## β-Si3N4(0001) with 6.0 NH2 and 6.0 NH per nm², etch step (*N)2(*NH)Si(CF3) + HF(g) + H2O(g) → (*N)2SiF(CF3) + *NH2 + H2O(g) (HF breaking the Si-N back bond (to *NH), with H2O as the proton's relay), 1.50 nm² cell
HSE06-D3(BJ)//r2SCAN+rVV10 results
remark: not checked against measurements; a proton is already shared or passed in the adsorbed state
energy change on co-adsorbing the two unreacted molecules (negative means bound): -1.34 eV